Computed values

Compound	Symmetry	Method	Result
Mg6AuGa2	P-62c	r2SCAN, from the optical spectrum	intraband plasma frequency 4.46 eV
cubic La$_3$MgS$_4$	Pm$\bar{3}$m	r2SCAN+rVV10	enthalpy of formation -2.1 eV atom⁻¹